Compound & Space group & Theory & Mean density of states in a window of roughly ±0.4 eV centred on EF [states/eV per atom] \\
\hline
PbSn2ZnSe4 & P2/m & r2SCAN & 0.122 \\